First-principles data

the gas-phase reaction HfI4 + Si(OCH3)(OSiH3)3 → Hf(CH3O)I3 + SiI(OSiH3)3 (second reactant: a molecular model of a methoxy group; surface modeled: silica) was studied in transition-state theory with Eckart tunneling on PBE0-D3(BJ)//ωB97X-D3(BJ) (remark: not checked against measurements; another of the model's groups binds in the highest saddle, which may lie too low; overstated, as the saddle lies below the reactants), where its log10 of the rate constant in cm³ molecule⁻¹ s⁻¹ (100 °C, high-pressure limit) equals -19.3, its log10 of the rate constant in cm³ molecule⁻¹ s⁻¹ (200 °C, high-pressure limit) equals -19.0, its log10 of the rate constant in cm³ molecule⁻¹ s⁻¹ (300 °C, high-pressure limit) equals -18.7 and its log10 of the rate constant in cm³ molecule⁻¹ s⁻¹ (400 °C, high-pressure limit) equals -18.4. Mo(CO)6 adsorbed on a full inhibitor layer of (dimethylamino)trimethylsilane (bound by SiMe3(NMe2) → SiC5H14N* + ½ H2; 2.0 per nm²) on clean W(110) surface (1.48 nm² cell) was studied in transition-state theory on r²SCAN+rVV10 (remark: not checked against measurements; it binds more strongly between the inhibitors; with estimated vibrations), where its Arrhenius activation energy of molecular desorption (250 °C) equals 0.36 eV, its log10 of the prefactor of molecular desorption in s⁻¹ (250 °C) equals 16.4, its log10 of the rate constant of molecular desorption in s⁻¹ (150 °C) equals 12.1 and its log10 of the rate constant of molecular desorption in s⁻¹ (250 °C) equals 13.0. A Si atom (in H8NSi3; bonded to 3 H and N; Si-N 1.70 Å) of reacted trisilylamine (split into H8NSi3 (on Si) and H (on Si)) on unpassivated silicon (100) in the p(2×2) tilted-dimer structure (coverage 0.85 per nm²) was studied in r²SCAN ΔSCF on r²SCAN+rVV10 geometries (remark: not checked against measurements; other products may be lower), where its core-level Si 2p3/2 binding-energy shift (relative to Si bonded to 3 H and N in gaseous SiH3(NSi2H6)) equals -0.55 eV, its initial-state part of the Si 2p3/2 shift (relative to Si bonded to 3 H and N in gaseous SiH3(NSi2H6)) equals 1.71 eV and its final-state (screening) part of the Si 2p3/2 shift (relative to Si bonded to 3 H and N in gaseous SiH3(NSi2H6)) equals -2.26 eV. Within r²SCAN+rVV10, the reaction O-H* + Hf(NMe2)4 → O-Hf(NMe2)3* + HNMe2 (Hf(NMe2)4 = tetrakis(dimethylamido)hafnium) at a full inhibitor layer of aniline (bound by aniline + OH* → C6H6N* + H2O; 4.2 per nm²) on Cu2O(100) with 5.6 bridging OH per nm² (a model of copper's native oxide) (1.43 nm² cell) (remark: not checked against measurements; from a constrained structure, not a true saddle) is found to have a transition-state energy (relative to the separated reactants) of 3.61 eV and an activation barrier (from the adsorbed state) of 4.35 eV. a Ga dangling bond (backed by two As and one O) near the interface of Al2O3 on Ga-terminated GaAs(001) (0.5 Å into the GaAs from interface 2, the lower cation-terminated (001) face of GaAs against Al2O3, total charge 0, reaction: Ga• + H2O → Ga-OH + H) was studied in HSE06 (remark: one path at one site in one model; the released atom ends up bonded, not free; not checked against measurements), where its energy of the transition state relative to the neutral dangling bond alone and H2O in the gas equals 0.75 eV. Within ωB97X-D3(BJ), gaseous TaF3(NH2)⁻ (singlet, anion of: amidotrifluorotantalum) is found to have a largest F-Ta-N angle of 180 degrees. The reaction [C4H9S]* + MoCl5 → Cl* + [C4H9S]MoCl4 at a full inhibitor layer of butanethiol (bound by BuSH → C4H9S* + ½ H2; 5.7 per nm²) on clean Ru(0001) surface (1.57 nm² cell) was studied in r²SCAN+rVV10 (remark: not checked against measurements; the top may be a constrained point on the way into the layer), where its transition-state energy (relative to the separated reactants) equals 0.49 eV. A surface Hf atom (bonded to 7 O; 1.8 Å below the adsorbate-free surface's top heavy atom) beside reacted EtCOOH (split into C3H5O2 (on Hf) and H (on O)) on (-111)-oriented monoclinic HfO<sub>2</sub> after surface hydroxylation (2.3 × 10¹⁴ terminal and 2.3 × 10¹⁴ bridging OH groups/cm²) (coverage 0.76 per nm²) was studied in HSE06 ΔSCF on r²SCAN+rVV10 geometries (remark: its lab check passed, but had no case like this; its calibration, in a metal, may not carry over; other products may be lower; less sure for a transition metal in a compound), where its core-level Hf 4f7/2 binding energy (from the vacuum level of the adsorbate-free surface, calibrated to one measured line) equals 21.49 eV. Within r²SCAN+rVV10, the etch step (*O)3Si(OH) + HCl(g) + H2O(g) → (*O)3SiCl + H2O(g) + H2O(g) (HCl replacing OH, with H2O as the proton's relay) on α-cristobalite SiO2(101) with 4.9 single silanols per nm² (1.63 nm² cell) (remark: not checked against measurements) is found to have a co-adsorption energy of both molecules before reaction (negative if bound) of -1.40 eV, a reaction energy (from the separated reactants to the separated products) of 0.20 eV, a reaction energy (from the separated reactants to the adsorbed products, before desorption) of -0.34 eV and a desorption energy of both gaseous products of 0.54 eV. An O atom (bonded to 2 In and 2 Zn; 3.35 Å from the defect) at interstitial H (charge +1; as a hydroxyl; nearest metals Zn at 2.3 Å, Ga at 2.4 Å, Zn at 2.7 Å, In at 2.8 Å and Ga at 2.9 Å) in amorphous In-Ga-Zn oxide (In:Ga:Zn = 3:1:2) was studied in HSE06 on r²SCAN geometries (remark: such values missed their lab check; a learned potential made the glass), where its quadrupole coupling C_Q of ¹⁷O equals -2.71 MHz. Within r2SCAN, missing O atom with H added, near the boundary of amorphous Al<sub>2</sub>O<sub>3</sub> on amorphous In<sub>3</sub>GaZn<sub>2</sub>O<sub>8</sub> (1.3 Å into the amorphous Al2O3 from interface 1) (remark: one site in one model; includes a wider rearrangement of the stack; not checked against measurements) is found to have a binding energy (positive if bound) relative to a free H atom (charge +1 before and after) of 3.66 eV. HfCl4 adsorbed on (0001) face of 4H-SiC with a single hydrogen atom on every outermost silicon (0.98 nm² cell, gas at 10 Pa) was studied in transition-state theory on rev-vdW-DF2//r²SCAN+rVV10 (remark: not checked against measurements; on the hexagonally stacked one of this polytype's two terraces), where its log10 of the equilibrium fractional coverage by the intact molecule, ignoring reactions (250 °C) equals -10.1. the IrF<sub>2</sub> + F⁺ + 2e⁻ channel in the electron ionization of gas-phase IrF<sub>3</sub> was studied in CCSD(T)//ωB97X-D3(BJ) (remark: not checked against measurements), where its thermochemical threshold energy at 0 K equals 20.40 eV. free-standing single layer of 1T-SnS<sub>2</sub> with one adsorbed bismuth atom was studied in r²SCAN+rVV10 + spin-orbit coupling (remark: depends on the cell's size; such values missed their lab check), where its transition level above valence band (0/-1) equals 1.95 eV, its transition level below conduction band (0/-1) equals 0.01 eV and its transition level relative to the vacuum level (0/-1) equals -5.16 eV. the reaction cyclo[C(CHC)CCCHCH]* → cyclo[CCCCHCH]* + CHC* on Al-terminated RuAl(100) was studied in RPBE//rev-vdW-DF2 (remark: not checked against measurements), where its reaction energy (each species adsorbed separately) equals 1.00 eV. A Cl atom (bonded to 3 Ir of the surface; one of 2 alike) of reacted SOCl2 (split into OS (on Ir) and 2 × Cl (on Ir)) on clean Ir(111) surface (coverage 0.98 per nm²) was studied in r²SCAN on r²SCAN+rVV10 geometries (remark: other products may be lower), where its Bader charge of Cl (ground state) equals -0.36 e, its Bader charge of Cl (with the core hole, counting its charge) equals 0.01 e and its adsorbate's gain of Bader electrons with the core hole (which overstates the charge transfer) equals 0.68. Ti diffusion via vacancies in Ti<sub>2</sub>CN (I4<sub>1</sub>/amd) (an ordered alloy, self-diffusion) was studied in r2SCAN, where its relaxation volume (in the lowest state) equals -1.8 Å³ and its relaxation volume (at the transition state) equals 4.4 Å³. Within optB88-vdW//rev-vdW-DF2, surface-bound Al(CH<sub>3</sub>)<sub>2</sub>Br on aluminum-terminated Al<sub>3</sub>Ti(110) (remark: the same calculation in rev-vdW-DF2 missed its lab check; an adsorbate has partly split; some starts fell apart, so it may be short-lived) is found to have an adsorption energy (negative if bound) of -1.15 eV and a formation energy (against Al(s), HBr(g), CH4(g) and H2(g)) of -1.21 eV. Cl on O's site in amorphous InGaZnO4 (cooled at 270 K/ps) (at an O site originally bonded to Zn at 1.89 Å, Zn at 1.95 Å, Zn at 2.10 Å, In at 2.17 Å, Fermi level at the conduction band minimum, against ½Cl2 and ½O2) was studied in DD-PBE0 (remark: a learned potential made the glass; not checked against measurements; one site in one model; includes a lasting rearrangement of the glass), where its formation energy (charge +1) equals 1.14 eV and its formation energy (charge -1) equals 1.03 eV. Within r²SCAN-D4//ωB97X-D3(BJ), the gas-phase dissociative ionization e⁻ + NbI2 → NbI + I⁺ + 2 e⁻ (remark: not checked against measurements; includes a large, rough spin-orbit shift) is found to have a thermochemical threshold energy at 0 K of 13.86 eV. ZrO<sub>2</sub> in the monoclinic P21/c phase, Gd substituting on 12.5% of cation sites and F on 6.25% of anion sites (stress-free, one quasi-random Zr28Gd4O60F4 cell) was studied in PBEsol, where its mean static permittivity (at fixed strain) equals 19.8, its lowest principal static permittivity (at fixed strain) equals 16.8, its middle principal static permittivity (at fixed strain) equals 20.7 and its highest principal static permittivity (at fixed strain) equals 21.7. gaseous GeCl2(OH)2 (name: dichlorodihydroxygermane) was studied in r²SCAN-D4//ωB97X-D3(BJ) (remark: not checked against measurements), where its vertical ionization energy equals 11.06 eV, its adiabatic ionization energy equals 10.87 eV, its adiabatic electron affinity equals 1.49 eV and its anion vertical detachment energy equals 3.36 eV. Within RPBE//r²SCAN+rVV10, the removal of one surface atom as AlI3(g) on initially bare NiAl(110), after adsorbing 8.7 I per nm² (0.92 nm² cell) (remark: not checked against measurements; a rebuilt layer, which a real surface needn't reach; an upper bound) is found to have a removal energy (at the easiest site found, with any ligands taken from the surface) of -0.26 eV. The reaction [C5HF6O2]* + HfCl4 → Cl* + [C5HF6O2]HfCl3 at a full inhibitor layer of hexafluoroacetylacetone (enol) (bound by Hhfac + NH2* → C5HO2F6* + NH3; 1.7 per nm²), less one molecule per cell, on amorphous Si3N4 with 4.3 NH2 and 4.3 NH per nm² (1.16 nm² cell, gas at 10 Pa) was studied in transition-state theory on r²SCAN+rVV10 (remark: not checked against measurements; from a constrained structure, not a true saddle; its edge-sharing tetrahedra may be unusually reactive; one patch of a glass that a learned potential made; other bonds change too; the slab has a lower form; with estimated vibrations), where its log10 of the net rate per site in s⁻¹, ignoring competing reactions (150 °C) equals -12.5, its log10 of the net rate per site in s⁻¹, ignoring competing reactions (250 °C) equals -7.6 and its log10 of the net rate per site in s⁻¹, ignoring competing reactions (350 °C) equals -4.3.